r²SCAN predicts that Sc5CoAg2 intermetallic (Pbam, #55) has an electronic DOS at the Fermi energy of 0.80 per eV per atom.
r²SCAN+rVV10 predicts that FrPbSb (C2/m) has an electronic DOS at the Fermi energy of 0.12 per eV per atom.
r²SCAN predicts that barium ruthenium boride (Ba2Ru3B5) (C2, #5) has an electronic DOS at the Fermi energy of 0.32 per eV per atom.
r²SCAN predicts that Ca4Au2Ge (R-3m) has an electronic DOS at the Fermi energy of 0.30 per eV per atom.
r²SCAN predicts that Ca4NiGa3 intermetallic (Pmm2, #25) has an electronic DOS at the Fermi energy of 0.57 per eV per atom.
r²SCAN+rVV10 gives potassium indium arsenide (K2InAs2) (C2/m, #12) an electronic DOS at the Fermi energy of 0.17 per eV per atom.
r²SCAN predicts that potassium strontium rhodium oxide (KSrRhO3) (C2/m, #12) has an electronic DOS at the Fermi energy of 0.28 per eV per atom.
r²SCAN gives ZnIn14Ga intermetallic (Cmmm, #65) an electronic DOS at the Fermi energy of 0.44 per eV per atom.
r²SCAN predicts that RhPt6Cu5 (Immm) has an electronic DOS at the Fermi energy of 0.89 per eV per atom.
r²SCAN predicts that lanthanum cobalt nickel arsenide (La2Co3NiAs4) (P-4m2, #115) has an electronic DOS at the Fermi energy of 0.44 per eV per atom.
r²SCAN predicts that Ca3NbO6 (P21/c) has an electronic DOS at the Fermi energy of 0.29 per eV per atom.
r²SCAN predicts that Ca6PdZn5 intermetallic (Cmmm, #65) has an electronic DOS at the Fermi energy of 0.67 per eV per atom.
r²SCAN predicts that PbNbS2 (P63/mmc) has an electronic DOS at the Fermi energy of 0.30 per eV per atom.
r²SCAN+rVV10 predicts that Hg2UF6 (P-31m) has an electronic DOS at the Fermi energy of 0.28 per eV per atom.
r²SCAN gives FeCo5 intermetallic (P4/mmm, #123) an electronic DOS at the Fermi energy of 0.61 per eV per atom.
r²SCAN+rVV10 predicts that yttrium antimonide (Y2Sb) (I4/mmm, #139) has an electronic DOS at the Fermi energy of 0.83 per eV per atom.